Calculated properties

loss of one H atom from adsorbed Ir(CH2CHCH2)(CO)3 to the Ir(211) surface, leaving Ir(CH2CCH2)(CO)3* and H*, at a CO precoverage of 7.7 per nm², surface cell area 1.82 nm² | RPBE//rev-vdW-DF2 (remark: the top lies below the separated reactants or products) | energy of the transition state relative to the gas-phase reactant: 0.85 eV | energy of the transition state less that on the clean surface, both relative to the gas: 2.52 eV